| compound | functional | remark | result |
|---|---|---|---|
| orthorhombic Cu2GeTe3(010)/monoclinic InTaO4(110) stack | r2SCAN+rVV10 | this method failed a lab check: work of separation | separation work 0.457 J m⁻² |
| rhombohedral Sb2Te3(0001)/tetragonal Rb2HgO2(110) stack | r2SCAN+rVV10 | - | separation work 0.286 J m⁻²; shortest film–substrate distance 3.36 Å; interface dipole Δ 0.703 eV |
| face-centered cubic Ag(100)/cubic KMgF3(100) stack | r2SCAN+rVV10 | this method failed a lab check: work of separation | separation work 0.545 J m⁻² |
| fcc Au(110)/sillenite Bi12SiO20(110) stack | r2SCAN+rVV10 | this method failed a lab check: work of separation | separation work 0.744 J m⁻² |
| hexagonal Pm(0001)/orthorhombic TiSi(001) stack | r2SCAN+rVV10 | - | separation work 2.98 J m⁻²; shortest film–substrate distance 2.92 Å; work function difference (Pm minus TiSi) -0.643 eV |
| cubic ZrB12(100)/cubic AlP(110) contact | r2SCAN+rVV10 with HSE06 band edges | this method failed a lab check: a barrier's change between two metals on one substrate | Schottky barrier Φ_n 1.00 eV; Schottky barrier Φ_p 1.27 eV |
| Ni(001) on ZrN(001) (rock salt structure) | r2SCAN+rVV10 | - | ideal work of separation (W_sep) 3.28 J m⁻²; metal–substrate work of adhesion W_a (not exceeding 2σ_metal) 3.28 J m⁻²; equilibrium contact angle 82.7 degrees; metal–substrate distance 2.17 Å |
| cubic CoAl(111)/rhombohedral KSmS2(0001) stack, coincidence cell 4 | r2SCAN+rVV10 | this method failed a lab check: work of separation | separation work 0.387 J m⁻² |
| GaTe monolayer in contact with HfN(100) | r2SCAN+rVV10 with HSE06 band edges | this method failed a lab check: a barrier's change between two contacts, against spectra | Schottky barrier Φ_n 0.387 eV; Schottky barrier Φ_p 1.74 eV |
| R-3m Bi(0001) on R-3m LaCuO2(01-12) | r2SCAN+rVV10 | this method failed a lab check: work of separation | separation work 0.415 J m⁻² |
| orthorhombic AlGaN2(100) [wurtzite (11-20)]/Ruddlesden-Popper Ca3Ti2O7(110) stack | r2SCAN+rVV10 | - | separation work 2.57 J m⁻²; shortest film–substrate distance 1.75 Å; interface dipole Δ 0.974 eV |
| rhombohedral HgIn(01-12)/rock-salt TbN(100) contact | r2SCAN+rVV10 with HSE06 band edges | this method failed a lab check: a barrier's change between two metals on one substrate; 4f levels left out | Schottky barrier Φ_n -0.275 eV; Schottky barrier Φ_p 1.00 eV |